Calculated properties

| Compound | System | Method | Remark | Quadrupole coupling C_Q of ¹⁷O [MHz] | Field-gradient asymmetry η |
|---|---|---|---|---|---|
| amorphous InGaZnO4 of low density (5.53 g/cm³) | O atom (neighbours Ga at 1.91 Å (which has 4 O), Zn at 1.98 Å (4 O), Zn at 2.06 Å (4 O), In at 2.27 Å (5 O); 2.33 Å from the defect) at an O vacancy (charge +2; the missing O was bonded to 1 Ga and 2 Zn; nearest metals Zn at 2.2 Å, Ga at 2.3 Å, Zn at 2.5 Å, Zn at 3.1 Å and Ga at 3.7 Å) | HSE06 on r²SCAN geometries | such values missed their lab check; a learned potential made the glass; the sign means little, as η is near 1 | 1.79 | 0.97 |